ceric oxide (CeO2) (space group Fm-3m), fluorite-type structure, in shear on (111) along [11-2], other stresses relaxed by r2SCAN -> distance between the Ce-O neighbours that the load stretches most (at 0% shear strain) 2.356 Å, distance between the Ce-O neighbours that the load stretches most (at 1.4% shear strain) 2.371 Å, distance between the Ce-O neighbours that the load stretches most (at 3.5% shear strain) 2.394 Å, distance between the Ce-O neighbours that the load stretches most (at 7% shear strain) 2.433 Å, distance between the Ce-O neighbours that the load stretches most (at 10.5% shear strain) 2.473 Å, distance between the Ce-O neighbours that the load stretches most (at 14% shear strain) 2.514 Å